{"compound": "2D heterostructure MoS2/BiBrTe", "method": "r2SCAN+rVV10 with HSE06 band edges", "remark": "this method failed a lab check: barrier for holes", "VBO (BiBrTe − MoS2) [eV]": 0.287}
{"compound": "2D heterostructure SnSe2/PtTe2", "method": "r2SCAN+rVV10 with HSE06 band edges", "remark": "unreliable, as it has next to no gap; this method failed a lab check: barrier for holes", "VBO (PtTe2 − SnSe2) [eV]": 1.56}
{"compound": "2D heterostructure MoTeSe/Bi2Te3", "method": "r2SCAN+rVV10 with HSE06 band edges", "remark": "this method failed a lab check: barrier for holes", "VBO (Bi2Te3 − MoTeSe) [eV]": 0.146}
{"compound": "2D heterostructure GaS/HfNI", "method": "r2SCAN+rVV10 with HSE06 band edges", "remark": "this method failed a lab check: barrier for holes", "VBO (HfNI − GaS) [eV]": 1.60}
{"compound": "2D heterostructure MoTe2/In2Se3-oct", "method": "r2SCAN+rVV10 with HSE06 band edges", "remark": "unreliable, as it has next to no gap; this method failed a lab check: barrier for holes", "VBO (In2Se3-oct − MoTe2) [eV]": -1.29}
{"compound": "2D heterostructure MoTeS/PtSeTe", "method": "r2SCAN+rVV10 with HSE06 band edges", "remark": "unreliable, as it has next to no gap; this method failed a lab check: barrier for holes", "VBO (PtSeTe − MoTeS) [eV]": 1.20}
{"compound": "2D heterostructure WSeS/PtSe2", "method": "r2SCAN+rVV10 with HSE06 band edges", "remark": "this method failed a lab check: barrier for holes", "VBO (PtSe2 − WSeS) [eV]": 0.0522}
{"compound": "2D heterostructure CdCl2/Bi2Te3", "method": "r2SCAN+rVV10 with HSE06 band edges", "remark": "this method failed a lab check: barrier for holes", "VBO (Bi2Te3 − CdCl2) [eV]": 3.32}
{"compound": "PtTeSe on ZrS2", "method": "r2SCAN+rVV10 with HSE06 band edges", "remark": "this method failed a lab check: barrier for holes", "VBO (ZrS2 − PtTeSe) [eV]": -1.26}
{"compound": "2D heterostructure ZrSSe/WSTe", "method": "r2SCAN+rVV10 with HSE06 band edges", "remark": "unreliable, as it has next to no gap; this method failed a lab check: barrier for holes", "VBO (WSTe − ZrSSe) [eV]": 1.10}
{"compound": "2D heterostructure GaSe/ZnPS3", "method": "r2SCAN+rVV10 with HSE06 band edges", "remark": "this method failed a lab check: barrier for holes", "VBO (ZnPS3 − GaSe) [eV]": -0.443}
{"compound": "2D heterostructure InOBr/SnSe2", "method": "r2SCAN+rVV10 with HSE06 band edges", "remark": "this method failed a lab check: barrier for holes", "VBO (SnSe2 − InOBr) [eV]": 1.45}
{"compound": "2D heterostructure SnS/WTeSe", "method": "r2SCAN+rVV10 with HSE06 band edges", "remark": "this method failed a lab check: barrier for holes", "VBO (WTeSe − SnS) [eV]": -0.256}
{"compound": "2D heterostructure TeO2/MoS2", "method": "r2SCAN+rVV10 with HSE06 band edges", "remark": "this method failed a lab check: barrier for holes", "VBO (MoS2 − TeO2) [eV]": 0.405}
{"compound": "MoTeS on MoTe2", "method": "r2SCAN+rVV10 with HSE06 band edges", "remark": "this method failed a lab check: barrier for holes", "VBO (MoTe2 − MoTeS) [eV]": 1.01}
{"compound": "2D heterostructure Bi2Te2S/SiH", "method": "r2SCAN+rVV10 with HSE06 band edges", "remark": "this method failed a lab check: barrier for holes", "VBO (SiH − Bi2Te2S) [eV]": 0.100}